{"formula": "zinc-blende InP", "case": "interstitial In (Inᵢ), q = +3", "xc": "r2SCAN", "remark": "such values missed their lab check, which had only other elements; one k-point can split like atoms by about 0.3 eV", "initial-state In 3d binding-energy shift from the perfect crystal (one atom 0.0 Å from the defect's centre) [eV]": 1.59, "initial-state P 2p binding-energy shift from the perfect crystal (mean over 4 atoms 2.6 Å from the defect's centre) [eV]": 1.11, "initial-state In 3d binding-energy shift from the perfect crystal (mean over 6 atoms 3.2 Å from the defect's centre) [eV]": 1.02, "initial-state P 2p binding-energy shift from the perfect crystal (mean over 5 atoms 5.0 Å from the defect's centre) [eV]": 0.66}
{"formula": "bixbyite In2O3", "sg": "Ia-3", "case": "Hf on In's site next to interstitial O, charge +1, on the In site with 6 O at 2.13 to 2.23 Å", "xc": "r2SCAN", "remark": "such values missed their lab check, which had only other elements", "initial-state In 3d binding-energy shift from the perfect crystal (one atom 3.0 Å from the defect's centre) [eV]": 0.53, "initial-state In 3d binding-energy shift from the perfect crystal (one atom 3.2 Å from the defect's centre) [eV]": 0.24, "initial-state In 3d binding-energy shift from the perfect crystal (one atom 3.4 Å from the defect's centre) [eV]": 0.39, "initial-state In 3d binding-energy shift from the perfect crystal (one atom 3.6 Å from the defect's centre) [eV]": 0.42, "initial-state In 3d binding-energy shift from the perfect crystal (one atom 3.9 Å from the defect's centre) [eV]": 0.42}
{"formula": "InGaZnO₄", "sg": "P2/m, #10", "case": "interstitial Ga (Gaᵢ), ordered Ga/Zn rows, defect charge +1, site: In, nearest neighbors: 6 × O at 2.15–2.21 Å", "xc": "r2SCAN", "remark": "such values missed their lab check, which had only other elements; metastable, as the same atoms form a lower defect", "initial-state In 3d binding-energy shift from the perfect crystal (one atom 1.2 Å from the defect's centre) [eV]": 0.52, "initial-state Ga 2p binding-energy shift from the perfect crystal (one atom 1.2 Å from the defect's centre) [eV]": 0.62, "initial-state Zn 2p binding-energy shift from the perfect crystal (one atom 3.8 Å from the defect's centre) [eV]": 0.57, "initial-state Ga 2p binding-energy shift from the perfect crystal (mean over 2 atoms 3.8 Å from the defect's centre) [eV]": 0.54, "initial-state Zn 2p binding-energy shift from the perfect crystal (one atom 3.9 Å from the defect's centre) [eV]": 0.59, "initial-state Ga 2p binding-energy shift from the perfect crystal (mean over 2 atoms 3.9 Å from the defect's centre) [eV]": 0.53}
{"formula": "CuAu-I ordered InGaAs₂", "sg": "P4̄m2, #115", "case": "Hf substitutional on Ga (Hf_Ga), alternating In and Ga (001) planes (real alloy largely random), charge state +1", "xc": "r2SCAN", "remark": "such values missed their lab check, which had only other elements; one k-point can split like atoms by about 0.3 eV", "initial-state In 3d binding-energy shift from the perfect crystal (mean over 8 atoms 4.2 Å from the defect's centre) [eV]": 0.29, "initial-state Ga 2p binding-energy shift from the perfect crystal (mean over 3 atoms 4.2 Å from the defect's centre) [eV]": 0.24}